Computed values

| crystal | case | method | remark | result |
|---|---|---|---|---|
| Rh(CH2CHCH2)3 adsorbed on Rh(100) | - | r2SCAN+rVV10//rev-vdW-DF2 | the same calculation in rev-vdW-DF2 missed its lab check; a bond is so stretched that an adsorbate may be little more than its pieces | adsorption energy (negative if bound) -4.93 eV; formation energy (against Rh(s), CH4(g) and H2(g)) 6.56 eV |
| MoF<sub>6</sub> on clean GaN(10-10) | coverage 1.01 per nm², intact | r2SCAN+rVV10 | not checked against measurements | adsorption energy (negative if bound) -2.93 eV |